Simulation summary

We ran r2SCAN on CrB-type scandium monosilicide and found that its mean atomic volume is 18.1 A^3/atom.